Simulation summary

[HISS] O vacancy decorated with 2 H atoms near the amorphous HfO2/amorphous Al2O3 interface, 0.1 Å into the a-Al2O3 from interface 1 (remark: one site in one model; includes a wider rearrangement of the stack; the same calculation in HSE06 missed its lab check): (+2/0) charge transition level above the VBM of amorphous HfO2 = 4.37 eV
[HISS] scandium on the hafnium site near the interface of a-HfO2 on a-SiO2, 0.0 Å deep in the a-HfO2 layer measured from interface 2, bonded to 7 O (remark: one site in one model; a metastable level in HSE06; the glass itself may hold the carrier; the same calculation in HSE06 missed its lab check): (0/-1) charge transition level above the VBM of amorphous HfO2 = 0.92 eV